The O_Br defect in ZnBr2 (zinc(II) bromide) (I4_1/acd, #142) (position 16d, fractional coordinates 0, 0.25, 0.0, growth limit with the lowest E_form for this defect) was studied in r2SCAN+rVV10 with HSE06 band edges, where its formation energy at the VBM for charge state +2 equals 2.34 eV and its formation energy at the VBM for charge state +1 equals 2.14 eV.